Simulation summary

We ran r2SCAN on Sc₆Sb₃AsSe₂ (C2/m, monoclinic) and found that its electronic density of states N(EF) with SO coupling is 0.36 per eV per atom.

When Zr2TiPtN (P4/mmm) is calculated with r2SCAN, the electronic density of states N(EF) with SO coupling is 0.54 per eV per atom and the cohesive energy Ec including the spin-orbit interaction is 6.42 eV per atom.

We ran r2SCAN on copper nickel tin sulfide (Cu₂NiSnS₄) (C2, monoclinic) and found that its electronic density of states N(EF) with SO coupling is 0.11 per eV per atom.

We ran r2SCAN+rVV10 on Na₂Pa₂HfSe₆ (C2/m, monoclinic) and found that its electronic density of states N(EF) with SO coupling is 0.63 per eV per atom.

We ran r2SCAN+U on Bi₂Cr₃O₈ (P6₃mc, hexagonal) and found that its electronic density of states N(EF) with SO coupling is 0.21 per eV per atom.

When Hf3Tc2In (P4/mmm) is calculated with r2SCAN, the electronic density of states N(EF) with SO coupling is 0.45 per eV per atom.

We ran r2SCAN on SrZrNbIr₂ (I4̄m2, tetragonal) and found that its electronic density of states N(EF) with SO coupling is 0.54 per eV per atom.

We ran r2SCAN+rVV10 on Cs2BaZnBi2 (Pmc21) and found that its electronic density of states N(EF) with SO coupling is 0.04 per eV per atom.

We ran r2SCAN on PaFe₃B (Pm3̄m, cubic) and found that its electronic density of states N(EF) with SO coupling is 0.29 per eV per atom.

When MoOI₂ (C2/m, monoclinic) is calculated with r2SCAN+U+rVV10, the electronic density of states N(EF) with SO coupling is 0.13 per eV per atom.

When Mg₅Rh₆Sn (Cmmm, orthorhombic) is calculated with r2SCAN, the electronic density of states N(EF) with SO coupling is 0.35 per eV per atom.

We ran r2SCAN on Sr2Ag3Sn5 (Ibam) and found that its electronic density of states N(EF) with SO coupling is 0.22 per eV per atom.

When AgIrSbO₆ (P3̄1c, trigonal) is calculated with r2SCAN, the electronic density of states N(EF) with SO coupling is 0.26 per eV per atom.

We ran r2SCAN on Ag₂In₄Sn (Cm, monoclinic) and found that its electronic density of states N(EF) with SO coupling is 0.40 per eV per atom.

When Mg6HgCd2 (P-62m) is calculated with r2SCAN, the electronic density of states N(EF) with SO coupling is 0.28 per eV per atom.

When HfNiZn11 (C2/m) is calculated with r2SCAN, the electronic density of states N(EF) with SO coupling is 0.27 per eV per atom and the cohesive energy Ec including the spin-orbit interaction is 2.22 eV per atom.